DFT results

cubic InAl$_{3}$As$_{4}$ (P$\bar{4}$3m), tungsten in an interstitial position ($\mathrm{W_{i}}$), alloy with ordered site occupancies / HSE06 (remark: a lower state may be missing; this method missed its lab check on levels) / emission width at 300 K (hole capture at charge 0): 0.23 eV
diamond-cubic Ge (Fd-3m), C on Ge's site next to a vacancy of Ge, at the measured lattice, charge -3, spin 1/2, about Cs symmetry, nucleus: Ge with 1 C at 1.99 Å and 3 Ge at 2.49 to 2.51 Å, 1.99 Å from the atom with the most spin, mean of 3 alike / DD-PBE0 on HSE06 geometries / net spin on the atom (in its Voronoi cell): -0.002 electrons
InP (F$\bar{4}$3m), ordered Mg-for-In substitution (1 per 8 In sites), In$_{7}$MgP$_{8}$ (F$\bar{4}$3m), uncharged cell, stretched in the [111] direction with all other strains free to relax / PBEsol / true tensile stress (at 15% tensile strain): 11.6 GPa / true tensile stress (at 16.9% tensile strain): 12.0 GPa / true tensile stress (at 17.5% tensile strain): 12.0 GPa / true tensile stress (at 18.1% tensile strain): 11.9 GPa / true tensile stress (at 18.8% tensile strain): 11.3 GPa / true tensile stress (at 20% tensile strain): 7.98 GPa
out-diffusion of B toward the ferromagnetic Ni(111) surface, 2.1 × 10¹⁴ B atoms/cm², migration from the most favorable site 2.15–4.3 Å deep to the most favorable one no deeper than 2.15 Å / rev-vdW-DF2 (remark: not checked against measurements) / overall barrier (without zero-point energy): 1.44 eV / zero-point correction to the barrier: -0.05 eV / rate prefactor (300 °C): 1.1e+13 s⁻¹
gas-phase dissociation YH(NMe2)2 → YH(NMe2) + NMe2 / PBE0-D3(BJ)//ωB97X-D3(BJ) (remark: not checked against measurements) / bond dissociation energy at 0 K: 3.56 eV
gas-phase dissociation LaCl2(SMe)⁺ (rearranged) → LaCl2 + SMe⁺ (rearranged) / ωB97M-V//ωB97X-D3(BJ) (remark: not checked against measurements) / dissociation energy at 0 K: 3.35 eV
wurtzite BeO (P6$_{3}$mc), fluorine–lithium complex ($\mathrm{F_{O}}$–$\mathrm{Li_{Be}}$), global-minimum configuration found for each charge state / r2SCAN (remark: the pair may not be bound; not checked against measurements) / lowest principal value of the elastic dipole (positive if it expands the crystal) (charge -2, Fermi level at the valence band top): 14.3 eV / middle principal value of the elastic dipole (positive if it expands the crystal) (charge -2, Fermi level at the valence band top): 18.5 eV / highest principal value of the elastic dipole (positive if it expands the crystal) (charge -2, Fermi level at the valence band top): 29.1 eV
bare Cu(111), surface Cu atom (bonded to 9 Cu, and to Al of the adsorbate; level with the adsorbate-free surface's top heavy atom; Cu-Cu 2.47 to 2.57 Å, Cu-adsorbate Al 2.83 Å) beside the adsorbed product of the step AlMe3 → AlMe2* + Me*, coverage 1.14 per nm² / RPBE ΔSCF on r2SCAN+rVV10 geometries (remark: its lab check passed, but had no case like this; the product may have lower forms) / core-level Cu 2p3/2 binding energy (from the Fermi level, calibrated to one measured line): 932.62 eV / core-level Cu 2p3/2 binding-energy shift (relative to the substrate's own line): -0.19 eV
shorted parallel-plate capacitor made of (0001)-oriented WZ Al$_{0.67}$Sc$_{0.33}$N and (111)-oriented, titanium-terminated TiN electrodes, 8 cation planes thick, ordered alloy with zigzag chains of the rarer cation, rock-salt TiN strained to fit the film, single domain, with Al in place of the metal of the electrode's first plane at its top interface / r2SCAN+rVV10 (remark: not checked against measurements; the electrode is strained by up to 5.6%; an interface reacted) / difference between the polarities in the two interfaces' mean electron barrier (polarized up minus down): 0.01 eV / energy difference between the polarities (polarized up minus down): -1.12 J/m² / voltage on the top electrode that makes both polarities equally stable (to first order): 0.49 V
t-phase (P42/nmc) Hf$_{0.5}$Zr$_{0.5}$O$_{2}$ with Gd and Ti dopants on 6.25% and 3.12% of the cation sites and compensating vacancies on 1.56% of the O sublattice, no applied stress, one SQS realization with cell contents Zr$_{15}$Hf$_{14}$Gd$_{2}$TiO$_{63}$ / r2SCAN+rVV10 (remark: not checked against measurements) / mean optical permittivity: 4.92
the gas-phase protolysis SiBr4 + H2O2 → SiBr3OOH + HBr / transition-state theory with Eckart tunneling on ωB97M-V//ωB97X-D3(BJ) (remark: this method missed its lab check on rates) / log10 of the rate constant in cm³ molecule⁻¹ s⁻¹ (100 °C, high-pressure limit): -26.8 / log10 of the rate constant in cm³ molecule⁻¹ s⁻¹ (200 °C, high-pressure limit): -24.1 / log10 of the rate constant in cm³ molecule⁻¹ s⁻¹ (300 °C, high-pressure limit): -22.3 / log10 of the rate constant in cm³ molecule⁻¹ s⁻¹ (400 °C, high-pressure limit): -20.9
amorphous In-Ga-Zn oxide (In:Ga:Zn = 3:1:1), O atom (bonded to 2 In and 2 Zn; 3.15 Å from the defect) at interstitial H (charge -1; as H on metal; nearest metals In at 1.8 Å, In at 2.0 Å, Ga at 3.2 Å, Zn at 3.3 Å and Ga at 3.5 Å) / HSE06 on r2SCAN geometries (remark: such values missed their lab check; a learned potential made the glass; usually not the lowest form at this charge) / quadrupole coupling C_Q of ¹⁷O: 2.90 MHz
aqueous conversion of [VO(C6H5O7)(OH)(H2O)]⁻ (distorted octahedral, singlet, ligand bound by 1 alcohol O and 2 carboxyl O, protonated at carboxyl O) to [VO(C6H6O7)(OH)2]⁻ (trigonal bipyramidal, singlet, ligand bound by 1 alcohol O and 1 carboxyl O, protonated at carboxyl O ×2), balanced by liquid water; ligand, in any protonation state: citrate / ωB97M-V/SMD//B3LYP-D4 with no outer waters (remark: not checked against measurements) / standard Gibbs energy change at 25 °C: 3.5 kJ/mol
Ta atom inserted into amorphous TiB$_{2}$, initially placed in the largest voids and relaxed, averaged over sites / r2SCAN (remark: not checked against measurements; a learned potential made the glass; the glass settled further at some sites) / solution energy (against bulk Ta): -1.17 eV
aqueous-phase Si–O bond cleavage of Si(NH$_{2}$)(OH)$_{2}$–OSiH$_{3}$ (silicon oxynitride cluster) by F⁻ in the presence of NH$_{4}$⁺, 3 extra explicit H2O, [preassociated etchant] = 1 M, associative mechanism / r2SCAN-D4/SMD//B3LYP-D4 (remark: this method missed its lab check; the change with temperature is unreliable) / log10 of the Eyring rate per bond in s⁻¹ (80 °C, 1 mol/L of preassociated etchant): 3.9
Si-H bond oxidation of an edge SiH-H on an H-terminated ten-silicon cage cluster representing Si(100), by aqueous H$_{2}$O$_{2}$ with HCl, +3 explicit H2O, [preassociated etchant] = 1 M, one-step oxidation / r2SCAN-D4/SMD//B3LYP-D4 (remark: this method missed its lab check; the change with temperature is unreliable) / log10 of the Eyring rate per bond in s⁻¹ (80 °C, 1 mol/L of preassociated etchant): -0.9